{"compound": "Al/F co-substituted rutile TiO2 (1 Ti-site Al and 1 O-site F per 8 f.u.)", "system": "most energetically favorable configuration examined, (101) film epitaxially constrained to the SnO2 lattice, symmetry P1", "method": "PBEsol", "remark": "not checked against measurements; for one orientation of the dopants", "calculated band gap [eV]": 2.32}